| compound | system | method | remark | change in work function on coating [eV] |
|---|---|---|---|---|
| clean Cu(111) | ordered monolayer of the sulfonic acid C6H6O3S (R-SO3H → RSO3* + ½ H2, R = phenyl), grafting density 5.21 molecules/nm², 2 per simulation cell | rev-vdW-DF2 | this kind of calculation missed its lab check; such changes were mostly too negative | -1.89 |